DFT results

With MACE-MPA-0 (machine-learned potential), we obtain for zinc blende GaAs (under uniaxial strain of +4.5% in the [110] direction) an energy relative to the unstrained structure of 11.76 meV per atom and a tension-positive uniaxial stress of 3.389 GPa.